Simulation summary

Formula  Symmetry  Theory  Formation energy per atom [eV per atom]
Cs1 I6 Li4 Rb1  C2/m, no. 12  r2SCAN  -1.62
Al3NP2  Imm2  PBEsol  -0.73